Calculated properties

formula & system & functional & remark & net Ru deposition per ALD cycle at 400 °C [atoms/nm²] \\
\hline
thermal ALD of Ru on Ru(0001) from Ru(Me-amd)2(CO)2, then Al(CH3)3 & doses: 10 Pa for 2 s then 100 Pa for 10 s, with 5 s purges, Me-amd: N,N'-dimethylacetamidinate & a mean-field microkinetic model on r2SCAN+rVV10//rev-vdW-DF2 (worse than guessing on published processes) & this model missed its lab check; the model has no sink for the precursor's carbon, so any that stays limits growth; the cycles deposit an excess of the co-reactant's metal, with solid C favoured; the co-reactant alone keeps depositing its own metal & 0.00 \\